{"compound": "pyrochlore-type indium disilicate", "method": "DD-RSH-CAM", "calculated bandgap [eV]": 4.97}
{"compound": "tetragonal dirubidium tetrachlorochromate", "space_group": "I4/mmm, no. 139", "method": "HSE12s", "remark": "doubtful", "calculated bandgap [eV]": 1.81}
{"compound": "SrAg2Zn", "space_group": "R-3m", "system": "(11-20) surface, 6.8 Å film", "method": "HSE06", "calculated bandgap [eV]": 0.00}
{"compound": "orthorhombic Fe13 Ga1 In2", "space_group": "Amm2, no. 38", "method": "PBEsol+DMFT", "calculated bandgap [eV]": 0.00}
{"compound": "CaPd2Sb", "space_group": "Pnma", "system": "(001) surface, 9.1 Å film", "method": "HISS", "calculated bandgap [eV]": 0.00}
{"compound": "(100) tetragonal Mn1 Nb8 surface", "space_group": "I4/mmm, no. 139", "system": "slab thickness = 19.3 Å", "method": "HSE06", "calculated bandgap [eV]": 0.00}
{"compound": "monoclinic Hf4 Mo3", "space_group": "C2/m, no. 12", "method": "HISS", "calculated bandgap [eV]": 0.00}
{"compound": "monoclinic B2 Co1 Pt1", "space_group": "C2/m, no. 12", "method": "HSEsol+SOC", "calculated bandgap [eV]": 0.00}